DFT results

GFN1-xTB (tight binding) run on monoclinic SnSi3C2Ge2 (space group Pm, monoclinic) (remark: doubtful: it relaxed to a cell whose proportions differ from the given one's by over 8%) finished: volume per atom = 15.9 Å³/atom
rigid-ion Morse (force field) run on Sc2ZnO4 (space group R3m) finished: volume per atom = 12.4 Å³/atom
WC run on tetragonal LiCaSb (space group P4/nmm, tetragonal), +2% biaxial strain parallel to (001) finished: energy difference ΔE with respect to the unstrained lattice = 4.399 meV atom⁻¹, average in-plane stress (σ_xx + σ_yy)/2 (tensile > 0) = 1.386 GPa
PBE+D3(BJ) run on LuNbSe4 (space group P-6m2), +1% biaxial strain in the (0001) plane finished: volume per atom = 23.6 Å³/atom